Computed values

We ran HSE06 on the niobium-scandium pair (Nb_Hf–Sc_Hf) in monoclinic HfO₂ (charge +1, spin 1/2, about C1 symmetry, nucleus: Sc with 7 O at 2.12 to 2.28 Å, part of the defect, 2.19 Å from the atom with the most spin) (remark: transition-metal guests' couplings missed their lab check) and found that its ⁴⁵Sc principal hyperfine coupling constant (smallest in magnitude) is -11.1 MHz, its principal ⁴⁵Sc hyperfine coupling constant (second largest in magnitude) is -12.4 MHz, its scandium-45 principal hyperfine parameter of greatest magnitude is -12.7 MHz and its core contribution to the ⁴⁵Sc Fermi contact term is 1.11 MHz. When the etch step (*Si)(*SiH)SiF2 + HF(g) + HF(g) → (*SiH)SiF3 + *SiH + HF(g) (HF breaking the Si-Si back bond, with a second HF as the proton's relay; once the site has reacted with 1 HF) on Si(110), with one H on each top Si atom (1.25 nm² cell) is calculated with r2SCAN+rVV10 (remark: the relay never takes the proton), the ZPE correction to Ea (adsorbed state → TS) is -0.12 eV and the ZPE correction to the transition-state energy relative to the separated reactants is 0.03 eV. When B on C's site next to vanadium (V, which isn't a vacancy) on Si's site in 4H-SiC [P63mc] (4H polytype, charge -1, spin 1/2, on the quasi-cubic site of C and the quasi-cubic site of Si, about Cs symmetry, nucleus: V with 3 C at 1.97 to 1.98 Å and 1 B at 2.00 Å, part of the defect and with the most spin) is calculated with HSE06 (remark: not checked against measurements; a mean over unlike nuclei or directions; sensitive to the k-mesh), the CQ(⁵¹V) is -6.89 MHz and the EFG asymmetry (Vxx − Vyy)/Vzz is 0.37. We ran r2SCAN ΔSCF on HSE06 geometries on an N atom (bonded to 3 Si at 1.76 to 1.78 Å; 2.4 Å from the defect's centre; 0.2 Å into the Si from the interface) at an O vacancy (charge 0; 0.5 Å into the amorphous Si2N2O from the interface) in a stack of Si2N2O on Si(001) (remark: atoms' shifts narrowly missed their lab check; one small model of the interface; includes this model's interface dipole) and found that its ΔEB(N 1s) referenced to the average line position inside the a-Si₂N₂O layer without the defect is -0.37 eV.